Calculated properties

tiemannite (HgSe), (110) surface plane, 4.4 Å film | RPBE | electron affinity 3.87 eV
ZnP2, (001)-oriented slab, about 14 Å thick | PBE0@PBE | electron affinity 2.98 eV
Sn2SSe(11-20) surface [R-3m, #166], 8.3 Å film | DFT-PBE | electron affinity 3.75 eV
beta-NbNO(001) surface, 5.1 Å film | PBE0@PBE | electron affinity 4.15 eV
powellite (CaMoO4), (001) surface plane, 11.3 Å film | DFT-PBE | electron affinity 3.95 eV
xenotime YPO4(110) surface, 9.7 Å film | DFT-PBEsol | electron affinity 2.55 eV
SnPt2S3Se3, 2D slab | DFT-PBE (remark: doubtful) | electron affinity 4.48 eV
Bi3SbTe6 [Cm, #8], 2D slab, 2 layers | rev-vdW-DF2 (remark: doubtful) | electron affinity 4.62 eV
HfZrO4(010) surface [Pc, #7], 15.1 Å film | HSE06@PBE | electron affinity 2.94 eV
HfPtSe4 [C2/m, #12], 2D slab, 1 layer | DFT (LDA) | electron affinity 4.92 eV
CdPbO2 [P4mm, #99], 2D slab, 2 layers | PBE0@PBE (remark: doubtful) | electron affinity 2.12 eV
InGa2N3(010) surface [Cm, #8], 15.0 Å film | DFT-PBE | electron affinity 4.53 eV
sapphire (Al2O3), (10-11) surface plane, 6.0 Å film | DFT-PBE | electron affinity 3.21 eV; vs experiment: Al2O3 (phase not stated): electron affinity = 1 eV
Ga5PAs2Sb2(11-20) surface [R3m, #160], 6.2 Å film | DFT-PBEsol | electron affinity 4.79 eV
α-Li3N(10-10) surface, 9.4 Å film | DFT-r2SCAN | electron affinity 1.69 eV
AlPS4(100) surface [I-4, #82], 5.5 Å film | HSEsol | electron affinity 2.88 eV
NaLuO2 [I41/amd], (001) surface, 5.0 Å film | vdW-DF-C09 | electron affinity 1.34 eV
MgZn2O3 [Immm], (001) surface, 18.0 Å film | HSE06@PBE | electron affinity 4.50 eV
AgBiAsI [R3m], (11-20) surface, 10.4 Å film | DFT-r2SCAN (remark: doubtful: the cells may differ in a second way, such as a distortion that only some of them made, so their differences needn't come from the stated change) | electron affinity 4.17 eV
BiSb3Se4Te2, 2D slab | DFT-PBEsol | electron affinity 4.72 eV
beta-Ga2Se3(010) surface [Cc, #9], 5.8 Å film | DFT-PBEsol | electron affinity 4.15 eV
Li3LaCSe(11-20) surface [P3m1, #156], 10.1 Å film | DFT-PBEsol | electron affinity 1.97 eV
ZrTiO4(110) surface [C2/m, #12], 7.4 Å film | DFT (LDA) | electron affinity 4.11 eV
alpha-quartz SiO2 [P3121], (0001) surface, 5.5 Å film | RPBE | electron affinity 4.63 eV; vs experiment: SiO2 (phase not stated): electron affinity = 0.9 eV